Calculated properties

DFT-r2SCAN run on Sc2Mn3Cu9Sb7 (scandium manganese copper antimonide) (P-6) finished: theoretical density = 7.35 g cm⁻³, energy above the lowest-energy combination of other phases = 129 meV atom⁻¹, atomization energy per atom = 3.51 eV per atom, density of states at the Fermi energy = 0.12 per eV per atom
r2SCAN+rVV10 run on LaCd3As3 (lanthanum cadmium arsenide) (Ama2) finished: formation energy per atom = -0.67 eV per atom
DFT-r2SCAN run on hexagonal HfRuP, (20-21) face finished: vacuum work function = 4.01 eV
DFT-r2SCAN run on Fe-Co compound Fe13Co3 (P4/mmm) finished: theoretical density = 8.15 g cm⁻³, energy above the lowest-energy combination of other phases = 7 meV atom⁻¹, atomization energy per atom = 4.77 eV per atom, density of states at the Fermi energy = 0.45 per eV per atom
the RPA on the volume (on r2SCAN's orbitals) run on Fe4AlGe (iron aluminum germanide) (C2/m) finished: V_0 (RPA) = 12.60 A^3/atom
the RPA on the volume (on r2SCAN's orbitals) run on Zr2Ni2Be15 (R-3m) finished: V_0 (RPA) = 9.62 A^3/atom
r2SCAN+rVV10 run on PrCoB (praseodymium cobalt boride) (P4/nmm) finished: shear modulus of elasticity = 44 GPa, Young's modulus (Y) = 108 GPa
DFT-r2SCAN run on double perovskite Ba2MnWO6 (Fm-3m) finished: magnetic moment = 0.00 μB per atom
DFT-r2SCAN run on In1 Se3 Si1 (P-31m) finished: theoretical density = 4.81 g cm⁻³, energy above the lowest-energy combination of other phases = -31 meV atom⁻¹, atomization energy per atom = 3.55 eV per atom
DFT-HSE06 run on CaLaAlO4 (calcium lanthanum aluminum oxide) (I4mm) finished: calculated band gap = 4.57 eV
DFT-r2SCAN run on Pr-Mn-Co compound Pr2Mn2Co15 (R-3m) finished: bulk modulus B = 143 GPa
DFT-r2SCAN run on Ti-Ir-Al compound Ti3Ir3Al2 (R3m) finished: magnetic moment = 0.00 μB per atom
DFT-r2SCAN run on cubic BAs (F-43m), (311) face (remark: may be polar) finished: γ_surf = 1.94 J/m2
DFT-r2SCAN run on Mn2CoB2 (manganese cobalt boride) (P4/mbm) finished: magnetic moment = 1.39 μB per atom
r2SCAN+U run on V5O12 (vanadium oxide) (P21/c) finished: formation energy per atom = -2.30 eV per atom
r2SCAN+rVV10 run on MgGeAs2 (I-42d), (110) surface finished: valence band maximum below the vacuum level = 5.44 eV